First-principles data

Crystal & Symmetry & Method & Result \\
\hline
Fe$_5$Co$_2$ & I4/mmm & DFT-r2SCAN & wavelength (dip in reflectance) 440 nm; reflectance (dip in reflectance) 51 % \\
Ba$_4$CaMn$_2$MoO$_{12}$ & R3m & r2SCAN+U & field gradient Vzz (Ca) -0.27 ×10²¹ V/m²; field gradient's asymmetry (Ca) 0.00; quadrupole coupling size (Ca) 0.269 MHz; highest NQR line (Ca) 0.058 MHz; field gradient Vzz (Mo) 3.35 ×10²¹ V/m²; field gradient's asymmetry (Mo) 0.00 \\
NbMoGaC & P-3m1 & DFT-r2SCAN & interband ε2 (0.5 eV) 38; interband ε2 (0.75 eV) 36; interband ε2 (1 eV) 25; interband ε2 (1.25 eV) 32; interband ε2 (1.5 eV) 21; interband ε2 (2 eV) 15 \\
HgIn$_4$As$_4$Se & R3m & GW (G₀W₀@HSE06) & calculated least direct gap 0.32 eV; quasiparticle weight at valence top 0.74; quasiparticle weight at conduction bottom 0.76 \\
MgZr$_5$N$_6$ & C2/m & DFT-HSE06 & calculated band gap 0.00 eV \\
Ac$_3$NpO$_7$ & Cmcm & r2SCAN+U & sizes of spin moments (with spin-orbit coupling, Np) 1.70 μB; net spin moment (with spin-orbit coupling) 1.86 μB per formula unit \\
CaCF & C2/m & DFT-HSE06 & calculated least direct gap 4.68 eV; calculated band gap with spin-orbit coupling 4.47 eV \\
RbCuAsCl6 & C2 & r2SCAN+U+rVV10 & site moments (Cu) 0.63 μB \\